With rev-vdW-DF2, we obtain for SiH2I2 adsorbed on Si-terminated NbSi2(10-12) precovered with 5.2 I per nm² (1.53 nm² cell) (remark: the surface itself rearranges) a net Bader charge of the adsorbate of 0.02 e, a ΔΦ (after minus before adsorption) of -0.03 eV and a maximum harmonic vibrational wavenumber of the adsorbate of 2204 cm⁻¹. With G0W0@ωB97X-D3(BJ)//ωB97X-D3(BJ), we obtain for gaseous AlMeEt (name: ethyl(methyl)aluminium) (remark: not checked against measurements) an ionization energy of occupied level 1, counted from the highest, degenerate levels grouped of 7.2 eV, an ionization energy of occupied level 2, counted from the highest, degenerate levels grouped of 9.5 eV, an ionization energy of occupied level 3, counted from the highest, degenerate levels grouped of 10.0 eV, an ionization energy of occupied level 4, counted from the highest, degenerate levels grouped of 11.9 eV, an ionization energy of occupied level 5, counted from the highest, degenerate levels grouped of 12.4 eV and an ionization energy of occupied level 6, counted from the highest, degenerate levels grouped of 12.5 eV. With HSE06 on r2SCAN geometries, we obtain for bulk GaN (P63mc) in which phosphorus occupies 2.78% of the nitrogen positions (impurity density 1.2×10²¹ cm⁻³) (periodic neutral impurities, r2SCAN lattice of the undoped host, spin-orbit coupling neglected) (remark: not checked against measurements; the valence band edge is ill-defined) a doping shift ΔEv of the lowest-energy component of the split VB edge of -0.233 eV, a Bloch spectral weight of the lowest level of the split VBM of 49 %, an energy of the second-lowest VBM-derived level in the doped crystal relative to the undoped VBM of 0.379 eV and a Bloch spectral weight of the second level of the split VBM in order of increasing energy of 47 %. Calculations on PH3 adsorbed on bare tetragonal SrTiO3(001), TiO2-ended (coverage 0.83 per nm², intact) with rev-vdW-DF2//r2SCAN+rVV10 (remark: not checked against measurements; the real surface's reconstruction is left out) yield an E_slab+ads − E_slab − E_ads,free of -0.61 eV. With r2SCAN+rVV10, we obtain for the etch step (*Ge)2(*GeI)GeI + Br(g) → (*Ge)2GeIBr + *GeI• (Br• breaking the Ge-Ge dimer bond) on (2×1) Ge(100) with I on every dimer atom, one each (1.28 nm² supercell) (remark: its electronic state is in doubt; the etchant has already bound at the start; the saddle may be that of another motion) a zero-point correction to the activation barrier (from an intermediate) of 0.00 eV. Calculations on the C–La complex (C_{O}–La_{Al}) in α-Al₂O₃ (charge -1, spin 1/2, about C1 symmetry, nucleus: Al with 5 O at 1.89 to 2.04 Å and 1 C at 1.96 Å, 1.96 Å from the atom with the most spin) with HSE06 (remark: the isotropic part lacks core polarization) yield a smallest-magnitude principal value of the ²⁷Al hyperfine tensor of -21.4 MHz, an aluminum-27 A-tensor principal value ranked second by magnitude of -26.8 MHz and a largest-magnitude principal value of the ²⁷Al hyperfine tensor of -27.1 MHz. With r2SCAN+rVV10, we obtain for acetic acid adsorbed on bare rutile GeO2(110) (coverage 0.93 per nm², reacted: split into C2H3O2 (on Ge) and H (on O), 1 O-H bond opened) (remark: depends on the slab's thickness; other products may be lower) a reactive chemisorption energy, gas-phase reference (negative = exothermic) of -2.71 eV. With transition-state theory on RPBE with PBEsol's prefactor, we obtain for a lone Zr adatom at a B-type step edge on the Zr(0001) surface (remark: the same calculation in r2SCAN+rVV10 missed its lab check on barriers; the program warned about an electronic state; the slab's magnetism may be an artefact) a hopping rate per path for step descent at 25 °C of 5.5e-11 s⁻¹, a hopping rate per path for step descent at 100 °C of 1.8e-06 s⁻¹, a hopping rate per path for step descent at 250 °C of 0.24 s⁻¹ and a hopping rate per path for step descent at 400 °C of 170 s⁻¹. Calculations on the N–vacancy complex (N_{O}–Va_{Ga}) in beta-Ga₂O₃ (C2/m) (Ga site with 4 O neighbours at a mean 1.84 Å and O site with 3 Ga neighbours at a mean 1.87 Å, magnetic moment 1 μ_B at q = -1 and 0 μ_B at q = -2, metastable configuration at q = -1) with r2SCAN + one-dimensional multiphonon theory with HSE06 coupling (remark: one charge is never the lowest (negative U); the host also self-traps holes; from an extrapolated curve; near or past the s-wave limit, so it only shows fast capture; depends on where the coupling is taken; such values missed their lab check badly, and real capture can be far faster) yield a σp (direct multiphonon, 300 K, q = -2) of 1.1e-12 cm². Calculations on a C atom (in C8H20N2Si; bonded to N and 3 C; C-N 1.49 Å, C-C 1.53 Å) of reacted SiH2(NHtBu)2 (split into C8H20N2Si (on Ir) and 2 × H (on Ir)) on clean Ir(111) (surface coverage 0.63 nm⁻²) with r2SCAN ΔSCF on r2SCAN+rVV10 geometries (remark: not checked against measurements; other products may be lower) yield an initial-state part of the C 1s shift (relative to C bonded to N and 3 C in gaseous SiH2(NHtBu)2, after adding the adsorbate-free surface's work function) of 1.44 eV. With HISS, we obtain for the B–Mg complex (B_{C}–Mg_{Si}) in 4H-SiC (at the h site of Si and the k site of C, spin moment 1 μB in charge state 0 and 0 μB in charge state -1) (remark: one charge is never the lowest (negative U); such barriers missed their lab check, and real ones can be far lower) a Marcus barrier for valence-band hole capture by the -1 charge state of 0.10 eV. With r²SCAN, we obtain for an In atom (neighbours O at 2.04, 2.10, 2.12, 2.13 and 2.15 Å; nearest metal In at 3.19 Å; 2.6 Å from the defect) at interstitial H (charge +1; as a hydroxyl; nearest metals In at 2.6 Å, In at 2.8 Å, In at 2.9 Å, In at 2.9 Å and In at 3.1 Å) in amorphous In-Zn-O with In:Zn = 5:1 (remark: such values missed their lab check, which had only other elements; a learned potential made the glass) a ¹¹⁵In nuclear quadrupole coupling constant (C_Q) of -140 MHz and a ηQ of 0.88. With r2SCAN+rVV10, we obtain for a Pb-for-Mo substitution (Pb_{Mo}) in 3R-MoS₂ (R3m) (remark: this charge state isn't settled) a Bader charge of the Pb atom in charge state 0 of 1.15 e. With r²SCAN, we obtain for an O atom (bonded to 4 Zn; 3.10 Å from the defect) at an O vacancy holding one H (charge +1; as H on metal; the missing O was bonded to 1 In and 2 Zn; nearest metals Zn at 1.7 Å, Zn at 1.7 Å, Zn at 2.8 Å, In at 3.0 Å and In at 3.3 Å) in amorphous In-Ga-Zn oxide (In:Ga:Zn = 1:1:4) (remark: not checked against measurements; a learned potential made the glass; includes a lasting rearrangement of the glass; without the cell's charged background, about 0.2 eV higher per unit of positive charge; with the core hole its sign may differ) an O 1s XPS binding energy shift (initial-state approximation) referenced to the mean of all O sites in the defect-free film of 0.15 eV and an O 1s binding energy shift without final-state effects, relative to the same atom in the absence of the defect of -0.49 eV. With PBE0-D3(BJ)//ωB97X-D3(BJ), we obtain for the gas-phase dissociation Pt(OH)(dmap) → Pt(dmap) + OH (dmap: 1-dimethylamino-2-propoxo) (remark: not checked against measurements) a ΔE_diss(0 K) of 3.97 eV. With LAK on r2SCAN geometries, we obtain for an O atom (bonded to 1 In, 1 Ga and 1 Zn; 2.72 Å from the defect) at an O vacancy with one H 2.1 Å away (charge -1; as H on metal; the missing O was bonded to 3 In; the metals nearest to the vacant site are In at 1.8 Å, In at 2.1 Å, In at 2.5 Å, In at 3.7 Å and In at 3.7 Å) in a-In–Ga–Zn–O with cation ratio In:Ga:Zn = 3:1:2 (remark: such values missed their lab check; a learned potential made the glass; the structure isn't a minimum in HSE06; it may ionize in a larger cell; metals trap two of the electrons, and in HSE06 such forms are almost never as stable as charge +1) a ¹⁷O quadrupolar coupling constant C_Q of -4.75 MHz.